DFT results

crystal & system & theory & nearest-neighbor distance from the molecule's O to surface Cu [angstrom] & Q$_{Bader}$(adsorbate) [e] \\
\hline
pristine Cu(111) & HCOOH adsorbed, surface cell area 0.88 nm² & r²SCAN+rVV10 & 2.12 & -0.05 \\